Simulation summary

the Si3H8 adsorbate on the NiSi(111) slab with mixed Ni–Si termination and a pre-existing Cl adlayer of 6.9 atoms/nm² (supercell area of 1.16 nm²) was studied in rev-vdW-DF2 (remark: an adsorbed state may be short-lived), where its shortest bond from adsorbate Si to surface Ni equals 2.69 Å, its shortest bond from adsorbate H to surface Ni equals 1.62 Å, its longest Si-H bond length within the adsorbate equals 1.58 Å and its longest Si-Si bond length within the adsorbate equals 2.36 Å.